Calculations on Ti2Al5Ag in Amm2 with PBEsol+SOC (remark: doubtful: it includes the strain energy of another functional's geometry) yield a mixing enthalpy with respect to P63/mmc TiAg3 and P63/mmc TiAl3 of -49.92 meV/atom.